Calculated properties

La₃Ir₄P₄ in Immm, Pt replacing Ir (Pt_Ir) (4-fold site), 1 in every 12 substituted by DFT-PBEsol → near-Fermi-level density of states (DOS, window half-width ≈ 0.4 eV) 0.427 states/eV per atom
Co₂FeAl in Fm-3m, Cd replacing Al (Cd_Al), 1 in every 8 substituted by DFT-r2SCAN → near-Fermi-level density of states (DOS, window half-width ≈ 0.4 eV) 0.473 states/eV per atom, near-EF spin polarization -24.11 %, largest single-site spin moment (m_max) 2.974 μB
Sr3Ru4Sn4 in I-42m by optB88-vdW → near-Fermi-level density of states (DOS, window half-width ≈ 0.4 eV) 0.694 states/eV per atom
ScHfPt₄Al₂ in P-6m2 by DFT-HSE06 → near-Fermi-level density of states (DOS, window half-width ≈ 0.4 eV) 0.382 states/eV per atom